DFT results

Formula	System	Theory	Result
the gas-phase oxidative addition Rh(hfac)(CO)2 + Si2H6 → Rh(SiH3)2(hfac)(CO)2	hfac: hexafluoroacetylacetonate	ωB97X-D3(BJ)	first reactant's Hirshfeld charge on rhodium 0.25 e; Si-Si bond length (reacting bond, second reactant) 2.33 Å; second-reactant Si–Si Mayer bond order for the bond that reacts 0.95; q_Hirshfeld(Si) at the reaction site in reactant 2 0.2 e
gas-phase oxygen transfer Rh(MeCp) + N2O → RhO(MeCp) + N2	-	ωB97X-D3(BJ)	first reactant's Hirshfeld charge on rhodium 0.23 e; N–O bond length (reacting bond, second reactant) 1.18 Å; Mayer's bond order for the reacting nitrogen-oxygen bond in the second-listed reactant 1.74; q_Hirshfeld(N) at the reaction site in reactant 2 0.22 e
the gas-phase oxidative addition Rh(EtCp) + HF → RhH(EtCp)F	-	ωB97X-D3(BJ)	first reactant's Hirshfeld charge on rhodium 0.23 e; F–H bond length (reacting bond, second reactant) 0.93 Å; Mayer's bond order for the reacting fluorine-hydrogen bond in the second-listed reactant 0.97; charge on the fluorine centre in the second reactant by Hirshfeld partitioning -0.22 e